DFT results

Q: What does r²SCAN give for a palladium interstitial defect in rhombohedral Pb2ZrTiO6 in R3m (remark: the spin is unsure; a lower state may be missing)?
A: The number of unpaired electrons (q = +4) is 0.0, the number of unpaired electrons (q = +2) is 0.0, the number of unpaired electrons (q = +1) is 1, the number of unpaired electrons (q = 0) is 0.0 and the Pd site-projected magnetic moment inside the PAW augmentation sphere, defect charge +1 is 0.64 μB.

Task: estimate the r²SCAN result for Mn on Li's site in ferroelectric LiNbO3 in R3c.
Answer: number of unpaired electrons (q = +6) 0.0, number of unpaired electrons (q = +5) 1, number of unpaired electrons (q = +4) 2, number of unpaired electrons (q = +3) 3, number of unpaired electrons (q = +2) 4 and number of unpaired electrons (q = +1) 5

Task: estimate the r2SCAN+rVV10 result for an aluminum interstitial defect in triclinic ordered GeSe0.25S0.75 in P-1 (chemically ordered alloy) (remark: the spin is unsure; a lower state may be missing).
Answer: number of unpaired electrons (q = +3) 0.0, number of unpaired electrons (q = +2) 1, number of unpaired electrons (q = +1) 0.0 and Al site-projected magnetic moment inside the PAW augmentation sphere, defect charge +2 0.01 μB

Q: What does r²SCAN give for a scandium-on-carbon substitution in orthorhombic Si2CN4 in Aea2 (remark: a lower state may be missing)?
A: The number of unpaired electrons (q = -3) is 0.0.

Task: estimate the r2SCAN+rVV10 result for Pb on Mg's site in Mg3CdTe4 in P-43m (an ordered alloy).
Answer: number of unpaired electrons (q = +2) 0.0, number of unpaired electrons (q = +1) 1, number of unpaired electrons (q = 0) 0.0 and Pb site-projected magnetic moment inside the PAW augmentation sphere, defect charge +1 0.08 μB

Q: What does r²SCAN give for a cobalt interstitial defect in bixbyite Y2O3 (remark: a lower state may be missing)?
A: The number of unpaired electrons (q = +4) is 1, the number of unpaired electrons (q = +3) is 0.0, the number of unpaired electrons (q = +2) is 3, the number of unpaired electrons (q = +1) is 2, the number of unpaired electrons (q = -1) is 0.0 and the number of unpaired electrons (q = -2) is 1.

Task: estimate the r²SCAN result for a nickel-on-zinc substitution in ordered inverse spinel Zn2SnO4 in P4122 (4a site, CN = 6 (O), d_avg = 2.13 Å).
Answer: number of unpaired electrons (q = +2) 0.0, number of unpaired electrons (q = +1) 1, number of unpaired electrons (q = 0) 2, Ni site-projected magnetic moment inside the PAW augmentation sphere, defect charge +1 0.90 μB and Ni site-projected magnetic moment inside the PAW augmentation sphere, defect charge 0 1.65 μB

Q: What does r²SCAN give for a molybdenum interstitial defect in rutile TiO2 in P42/mnm (remark: the spin is unsure; a lower state may be missing; the guest may have taken a host atom's site)?
A: The number of unpaired electrons (q = +4) is 0.0.

Task: estimate the r²SCAN result for interstitial Ta in ZrSiO4 in I41/amd (remark: the spin is unsure; a lower state may be missing).
Answer: number of unpaired electrons (q = +5) 0.0, number of unpaired electrons (q = +4) 1, number of unpaired electrons (q = +2) 1, number of unpaired electrons (q = 0) 1, number of unpaired electrons (q = -1) 0.0 and number of unpaired electrons (q = -2) 1

Task: estimate the r²SCAN result for a nitrogen interstitial defect in sphalerite (ZnS) (remark: the spin is unsure; a lower state may be missing).
Answer: number of unpaired electrons (q = +1) 2, number of unpaired electrons (q = 0) 1, number of unpaired electrons (q = -1) 0.0, N site-projected magnetic moment inside the PAW augmentation sphere, defect charge +1 0.67 μB and N site-projected magnetic moment inside the PAW augmentation sphere, defect charge 0 0.48 μB

Task: estimate the r²SCAN result for a strontium-on-yttrium substitution in YAG (Y3Al5O12).
Answer: number of unpaired electrons (q = 0) 1 and number of unpaired electrons (q = -1) 0.0

Task: estimate the r²SCAN result for a nickel interstitial defect in zircon-type HfSiO4 (remark: a lower state may be missing).
Answer: number of unpaired electrons (q = +3) 1, number of unpaired electrons (q = +2) 2, number of unpaired electrons (q = +1) 1, number of unpaired electrons (q = 0) 0.0, number of unpaired electrons (q = -2) 0.0 and number of unpaired electrons (q = -4) 0.0

Task: estimate the r²SCAN result for interstitial Au in GaAl3P4 in P-43m (an ordered alloy) (remark: the spin is unsure; a lower state may be missing).
Answer: number of unpaired electrons (q = +1) 0.0, number of unpaired electrons (q = 0) 1, number of unpaired electrons (q = -1) 0.0 and Au site-projected magnetic moment inside the PAW augmentation sphere, defect charge 0 0.01 μB

Task: estimate the r²SCAN result for a molybdenum interstitial defect in tetragonal PbTiO3 (remark: the spin is unsure; a lower state may be missing).
Answer: number of unpaired electrons (q = +1) 3 and number of unpaired electrons (q = 0) 2

Task: estimate the r2SCAN+rVV10 result for a magnesium-on-molybdenum substitution in 2H-MoTe2 in P63/mmc (remark: the spin is unsure).
Answer: number of unpaired electrons (q = +1) 1, number of unpaired electrons (q = -2) 2, Mg site-projected magnetic moment inside the PAW augmentation sphere, defect charge +1 0.00 μB and Mg site-projected magnetic moment inside the PAW augmentation sphere, defect charge -2 0.00 μB

Task: estimate the r²SCAN result for Na on Ga's site in Ga3AlP4 in P-43m (an ordered alloy) (remark: the spin is unsure).
Answer: number of unpaired electrons (q = +1) 3, number of unpaired electrons (q = 0) 2, number of unpaired electrons (q = -1) 1, number of unpaired electrons (q = -2) 0.0, Na site-projected magnetic moment inside the PAW augmentation sphere, defect charge +1 0.03 μB and Na site-projected magnetic moment inside the PAW augmentation sphere, defect charge 0 0.02 μB